DFT results

Task: estimate the ωB97M-V/SMD//B3LYP-D4 result for the oxidation of the Ge–Si bond in the SiGe cluster model Ge(SiH3)2(OH)-SiH3 by ClO⁻ in water (stepwise oxidative pathway, 1 M etchant, 3 added explicit waters) (remark: this method missed its lab check).
Answer: Gibbs energy change ΔG for forming the prereaction complex from the separated reactants at 25 °C 20.7 kJ/mol, relative Gibbs energy of TS1 (Si-O formation, 25 °C, separated reactants taken as zero) 38.5 kJ/mol, ΔG of the pre-cleavage intermediate measured from the separated reactants at 25 °C 29.8 kJ/mol, Gibbs energy of the second transition state relative to the separated reactants (Ge-O forms, Ge-Si breaks and O-Cl breaks, 25 °C) 38.8 kJ/mol and ΔG of the product complex vs. separated reactants (25 °C) -404.1 kJ/mol

Q: What does PBE0-D3(BJ)/SMD//B3LYP-D4 give for H3O⁺-assisted hydrolysis of Zr(OH)3–OZr(OH)3 (a cluster mimicking ZrO2) at the Zr–O bond in water (6 additional explicit water molecules, 1 M etchant, hydrolysis) (remark: this method missed its lab check; includes the metal's uptake of water; the metal may hold too few waters; forms with a further bridge, which can be much lower, were left out)?
A: The Gibbs energy change ΔG for forming the prereaction complex from the separated reactants at 25 °C is -105.9 kJ/mol, the Gibbs energy of the transition state relative to the separated reactants (Zr-O forms and Zr-O breaks, 25 °C) is -39.7 kJ/mol and the ΔG of the product complex vs. separated reactants (25 °C) is -74.3 kJ/mol.